Simulation summary

Crystal & Symmetry & Case & Functional & Remark & Result \\
\hline
zirconium phosphite & P-3m1 & - & DFT-HSE06 & - & computed band gap 6.02 eV \\
MoSi2-type Zr$_2$Pd & - & - & DFT-r2SCAN & - & r2SCAN resistivity of a square wire of width 8 nm at 300 K 36.0 micro-ohm cm \\
CsRbPdC2 & P3m1 & - & DFT-HSE06 & - & computed minimum direct band gap 2.52 eV \\
rubidium niobium chloride (RbNbCl$_6$) & R-3 & - & r2SCAN+rVV10 & - & ρ 3.03 g/cm³; ΔE vs. competing phases 7 meV atom⁻¹; cohesive energy of the solid 3.75 eV per atom \\
PrRh2IrB2 & P6/mmm & - & r2SCAN+rVV10 & 4f moments left out & total magnetic moment per atom 0.00 μB per atom \\
K2SrZnBi2 & No. 166 & element: Sr & r2SCAN, harmonic & - & lowest optical phonon frequency ω$_{opt}$(Γ) in r2SCAN (< 0 if imaginary) 40 cm-1; highest Γ-point phonon frequency without LO-TO splitting (r2SCAN) 238 cm-1; r2SCAN frequency of the softest cell-doubling mode (imaginary shown as negative) 17 cm-1; max. imag. phonon freq. (r2SCAN, listed as negative, 0 if none) 0 cm-1; maximum phonon wavenumber at the r2SCAN level 247 cm-1; average phonon frequency ⟨ω⟩ calculated with r2SCAN 87 cm-1 \\
Th$_2$Si(P$_2$O$_7$)$_3$ & P-1 & - & DFT-r2SCAN & without LO-TO splitting & highest optical phonon frequency at Γ 1258 cm-1 \\
Cl1 K1 O4 S1 Zn1 & P3 & - & DFT-r2SCAN & - & E$_f$ -1.75 eV per atom \\